{"compound": "HfZrO4", "space_group": "Pc", "system": "N on O's site next to Sc on Hf's site, polar orthorhombic phase, Hf and Zr in alternate (001) planes, charge +1, spin 1/2, on the O site with 2 Hf and 1 Zr at a mean 2.11 Å, about C1 symmetry, nucleus: Hf with 7 O at 2.08 to 2.29 Å, 3.1 Å from the atom with the most spin", "method": "PBEsol on HSE06 geometries", "remark": "the isotropic part lacks core polarization", "isotropic component of the ¹⁷⁷Hf hyperfine tensor [MHz]": 29.3, "dipolar ¹⁷⁷Hf hyperfine coupling constant T (A∥ = a_iso + 2T) [MHz]": 3.07}
{"compound": "monoclinic HfO2", "space_group": "P21/c", "system": "Lu on Hf's site next to W on Hf's site, charge -1, spin 1, about C1 symmetry, nucleus: Hf with 7 O at 2.00 to 2.28 Å, 3.39 Å from the atom with the most spin", "method": "r²SCAN on HSE06 geometries", "remark": "hardly checked against measurements for such a metal; the isotropic part lacks core polarization", "isotropic component of the ¹⁷⁷Hf hyperfine tensor [MHz]": 3.40, "dipolar ¹⁷⁷Hf hyperfine coupling constant T (A∥ = a_iso + 2T) [MHz]": 0.38}